| Formula | Symmetry | System | Theory | Remark | Result |
|---|---|---|---|---|---|
| PtSn2VS8 | - | two-dimensional structure, -0.8% in-plane biaxial strain | LDA | - | density of states within about 0.2 eV of the Fermi energy 0.299 states/eV per atom; electron spin polarization in an energy window around EF 91.77 %; maximum local spin moment 0.855 μB; elastic strain energy 1.500 meV per atom; average in-plane stress (tensile positive) -0.757 N/m |
| hexagonal YSi2 | - | +3% (0001) biaxial strain | LDA | - | density of states within about 0.2 eV of the Fermi energy 0.574 states/eV per atom; elastic strain energy 19.23 meV per atom; average in-plane stress (tensile positive) 5.501 GPa |
| MoN | I4/mmm | - | PBE+D3(BJ) | - | density of states within about 0.2 eV of the Fermi energy 0.459 states/eV per atom; average Fermi velocity 4.853 10⁵ m/s; total energy with respect to the P63mc structure 333.0 meV per atom |
| tetragonal InYN2 | No. 123 | ε_[110] = -1%, uniaxial | GGA-PBEsol | doubtful | density of states within about 0.2 eV of the Fermi energy 0.034 states/eV per atom |
| monoclinic BaN2 | No. 15 | - | r²SCAN | - | density of states within about 0.2 eV of the Fermi energy 0.485 states/eV per atom |
| HfW2Ge3Si3 | I4mm | - | MS2 | - | density of states within about 0.2 eV of the Fermi energy 0.237 states/eV per atom |
| In4NPAs2 | P-42m | at 1 GPa | GGA-PBEsol | doubtful | density of states within about 0.2 eV of the Fermi energy 0.072 states/eV per atom |
| TiZrSe4 | - | two-dimensional structure, -1% in-plane biaxial strain | GFN1-xTB (tight binding) | - | density of states within about 0.2 eV of the Fermi energy 0.596 states/eV per atom; elastic strain energy 1.036 meV per atom; average in-plane stress (tensile positive) -0.423 N/m |